Calculated properties

r2SCAN predicts that Zr6CuP2 in P-62m has an ω_p of 3.14 eV, a root mean square (RMS) electron velocity on the Fermi surface of 2.75 ×10⁵ m/s, an interconnect figure of merit ρλ of 15.3 ×10⁻¹⁶ Ω m², an ω_p,min of 2.37 eV, a maximum plasma energy ħω_p of 4.29 eV and a ρλ along the most favorable axis of 8.40 ×10⁻¹⁶ Ω m². r2SCAN+rVV10 predicts that YSc2Sb in Cmcm has an ω_p of 1.07 eV, a root mean square (RMS) electron velocity on the Fermi surface of 1.44 ×10⁵ m/s, an interconnect figure of merit ρλ of 68.8 ×10⁻¹⁶ Ω m², an ω_p,min of 0.91 eV, a maximum plasma energy ħω_p of 1.20 eV and a ρλ along the most favorable axis of 58.5 ×10⁻¹⁶ Ω m².